Simulation summary

## amorphous ZrO2 layer between Pt(111) electrodes, interface no. 2
DFT-r2SCAN results
remark: one small model of the interface
areal density of Pt-O bonds from electrode to oxide: 5.9 per nm²
mean length of Pt-O bonds from electrode to oxide: 2.09 Å
areal density of Pt-Zr bonds from electrode to oxide: 6.9 per nm²
mean length of Pt-Zr bonds from electrode to oxide: 2.94 Å